[RPBE//rev-vdW-DF2] CH3C adsorbed on Ni/Si-terminated NiSi(111), 1.16 nm² cell (remark: not checked against measurements): mean energy of formation per adsorbate from CH4(g) and H2(g) at 0.9 per nm² = 2.20 eV, mean energy of formation per adsorbate from CH4(g) and H2(g) at 3.5 per nm² = 2.39 eV, mean energy of formation per adsorbate from CH4(g) and H2(g) at 5.2 per nm² = 2.47 eV
[r²SCAN+rVV10//rev-vdW-DF2] adsorbed Al(CH3) on the (0001) surface of cobalt, 0.85 nm² cell (remark: not checked against measurements; the surface itself rearranges; at best metastable in rev-vdW-DF2; a forced packing, past saturation; its magnetic state may differ from rev-vdW-DF2's): integral formation energy per adsorbate at 12.9 nm⁻², Al(s)/CH4(g)/H2(g) references = 0.48 eV
[r²SCAN+rVV10//rev-vdW-DF2] NH2 adsorbed on Co/Si-terminated CoSi2(110), 1.21 nm² cell (remark: not checked against measurements): mean energy of formation per adsorbate from NH3(g) and H2(g) at 13.2 per nm² = -0.44 eV
[optB88-vdW//rev-vdW-DF2] Me-amd overlayer on the Rh(111) surface, 1.57 nm² cell, Me-amd: N,N'-dimethylacetamidinate (remark: not checked against measurements): Ē_f per adsorbate (θ = 0.6 nm⁻², zero of energy: CH4(g), NH3(g), H2(g)) = 2.78 eV, Ē_f per adsorbate (θ = 1.3 nm⁻², zero of energy: CH4(g), NH3(g), H2(g)) = 2.82 eV, Ē_f per adsorbate (θ = 1.9 nm⁻², zero of energy: CH4(g), NH3(g), H2(g)) = 2.83 eV, Ē_f per adsorbate (θ = 2.5 nm⁻², zero of energy: CH4(g), NH3(g), H2(g)) = 2.85 eV, Ē_f per adsorbate (θ = 3.2 nm⁻², zero of energy: CH4(g), NH3(g), H2(g)) = 2.98 eV, Ē_f per adsorbate (θ = 3.8 nm⁻², zero of energy: CH4(g), NH3(g), H2(g)) = 3.24 eV